SrCdFeGaO5 (P2_12_12_1)
functional: r²SCAN+U
net spin moment: 0.00 μ_B/atom